First-principles data

(2×2)-O/Ir(111), 0.25 ML in fcc hollow sites, band of the C-H stretch of CH bonded to two C and Ir (the higher in wavenumber of 2 such; 4 modes per cell) at the reacting site after the step RuCp2 → Ru(C5H5)* + C5H5*, supercell cross-section 1.0 nm²
functional: rev-vdW-DF2
remark: not checked against measurements; the product may have lower forms
IR intensity per cell with the field normal to the surface: 1.4 km/mol

β-Si3N4(0001) surface terminated with 6.0 NH2 and 6.0 NH per nm², band of the rock of NH2 bonded to Si (3 modes per cell) at the reacting site before the step N-H* + SiPh(OMe)3 → N-SiPh(OMe)2* + MeOH, supercell cross-section 1.5 nm²
functional: DFT (PBEsol)
remark: not checked against measurements; rough, from few k-points
infrared intensity per cell, sum of the two in-plane polarizations: 370 km/mol

hydroxylated monoclinic HfO2(-111), with 2.3 terminal OH and 2.3 bridging OH per nm², band of the Hf-F stretch of F bonded to Hf and W (mixed with the symmetric Hf-O stretch of OH bonded to two Hf; the higher in wavenumber of 2 such; 2 modes per cell) at the reacting site after the step O-H* + WF6 → O-WF5* + HF, 1.3 nm² cell
functional: r2SCAN+rVV10
remark: not checked against measurements; other bonds also changed, which the equation doesn't show; the product may have lower forms; less sure, as it couples to atoms that were held
IR intensity per cell with the field normal to the surface: 60 km/mol

amorphous SiO2 with 4.1 OH/nm², band of the Mo-O stretch of O bonded to Mo (one mode per cell) at the reacting site before the step O-H* + O-MoOCl3* → (O)2MoOCl2* + HCl (earlier: MoOCl4 binds at O-H and loses Cl as HCl), supercell cross-section 1.5 nm²
functional: DFT (PBEsol)
remark: not checked against measurements; one small patch, and a learned potential made the glass
IR intensity per cell with the field normal to the surface: 0.3 km/mol

Mo(110) with no preadsorbed species, band of the umbrella of CH3 bonded to Mo and Si (mixed with the antisymmetric deformation of CH3 bonded to Mo and Si; 3 modes per cell) at the reacting site before the step Cl* + SiMe3* → SiMe3Cl (earlier: SiMe3Cl dissociates at its bond to Cl), supercell cross-section 1.1 nm²
functional: r2SCAN+rVV10
remark: not checked against measurements
IR intensity per cell with the field normal to the surface: 2.7 km/mol

bare Al(111), band of the antisymmetric Al-O stretch of O bonded to three Al (the lower in wavenumber of 2 such; one mode per cell) at the reacting site after the step MoO2Cl2 → MoOCl2* + O*, 1.1 nm² cell
functional: rev-vdW-DF2
remark: not checked against measurements; the product may have lower forms
IR intensity per cell with the field normal to the surface: 0.0 km/mol

Ru(0001) with no preadsorbed species, band of the C-C stretch of CH3 bonded to C (mixed with the rock of CH3 bonded to C; the higher in wavenumber of 2 such; one mode per cell) at the reacting site after the step AlMe2(OiPr) → AlMe(OiPr)* + Me*, supercell cross-section 1.0 nm²
functional: r2SCAN+rVV10
remark: not checked against measurements; the product may have lower forms
IR intensity per cell with the field normal to the surface: 0.1 km/mol

hydroxylated α-Al2O3(0001), with 15.3 bridging OH per nm², band of the bend of OH bonded to two Al (the 2nd highest in wavenumber of 3 such; 2 modes per cell) at the reacting site before the step O-H* + SiPh(OMe)3 → O-SiPh(OMe)2* + MeOH, 1.4 nm² cell
functional: rev-vdW-DF2
remark: not checked against measurements; less sure, as it couples to atoms that were held
IR intensity per cell with the field normal to the surface: 4.7 km/mol

bare GaN(10-10), band of the Ga-N stretch of N bonded to three Ga and Hf (one mode per cell) at the reacting site after the step Hf(NMe2)4 → Hf(NMe2)3* + NMe2*, 1.0 nm² cell
functional: r2SCAN+rVV10
remark: not checked against measurements; the product may have lower forms
IR intensity per cell with the field normal to the surface: 51 km/mol

Si(100)-(2×1) surface made up of H–Si–Si–NH2 dimers with all NH2 groups on one side of the row, band of the rock of CH3 bonded to C (mixed with the C-C stretch of CH3 bonded to C; the higher in wavenumber of 2 such; 2 modes per cell) at the reacting site after the step N-H* + Hf(NEtMe)4 → N-Hf(NEtMe)3* + HNEtMe, supercell cross-section 1.2 nm²
functional: DFT (PBEsol)
remark: not checked against measurements; the product may have lower forms; rough, from few k-points
infrared intensity per cell, sum of the two in-plane polarizations: 7.7 km/mol

amorphous InGaZnO4 with 6.9 OH per nm², band of the rock of CH3 bonded to C (mixed with the twist of CH2 bonded to C and Zn; the higher in wavenumber of 2 such; one mode per cell) at the reacting site after the step O-H* + ZnEt2 → O-ZnEt* + C2H6, 1.2 nm² cell
functional: rev-vdW-DF2
remark: not checked against measurements; one small patch, and a learned potential made the glass; the product may have lower forms
IR intensity per cell with the field normal to the surface: 0.0 km/mol

Si0.5Ge0.5(100)-(2×1), with one H on each dimer atom, band of the skeletal bend at N bonded to two C and Hf (mixed with the skeletal bend at Hf bonded to three N and Si; 3 modes per cell) at the reacting site after the step Si-H* + Hf(NEtMe)4 → Si-Hf(NEtMe)3* + HNEtMe, 1.2 nm² cell
functional: rev-vdW-DF2
remark: not checked against measurements; one random arrangement of the alloy; the product may have lower forms
IR intensity per cell with the field normal to the surface: 11 km/mol

hydroxylated h-La2O3(0001) (10.0 OH nm⁻²), band of the O-H stretch of hydrogen-bonded OH bonded to Hf and two La (one mode per cell) at the reacting site after the step O-H* + HfCl4 → O-HfCl3* + HCl, supercell cross-section 1.2 nm²
functional: rev-vdW-DF2
remark: not checked against measurements; one of several forms of this termination; the product may have lower forms
IR intensity per cell with the field normal to the surface: 0.3 km/mol

bare (110) facet of InAs, band of the symmetric Mo-O stretch of O bonded to In and Mo (one mode per cell) at the reacting site after the step MoO2Cl2 → MoO2Cl* + Cl*, supercell cross-section 1.6 nm²
functional: rev-vdW-DF2
remark: not checked against measurements; the product may have lower forms
IR intensity per cell with the field normal to the surface: 0.0 km/mol

AlN(10-10), with one NH2 on each top Al and one H on each top N, band of the Hf-N stretch of N bonded to two C and Hf (mixed with the rock of CH3 bonded to N; rock of CH3 bonded to C; one mode per cell) at the reacting site after the step N-H* + Hf(NEtMe)4 → N-Hf(NEtMe)3* + HNEtMe, 0.9 nm² cell
functional: rev-vdW-DF2
remark: not checked against measurements; the product may have lower forms
IR intensity per cell with the field normal to the surface: 4.3 km/mol

adsorbate-free (-111) face of monoclinic-phase ZrO2, band of the C-H stretch of CH3 bonded to N (the higher in wavenumber of 2 such; one mode per cell) at the reacting site after the step SiMe3(NMe2) → SiMe3* + NMe2*, supercell cross-section 1.3 nm²
functional: DFT (PBEsol)
remark: not checked against measurements; the product may have lower forms
IR intensity per cell with the field normal to the surface: 9.5 km/mol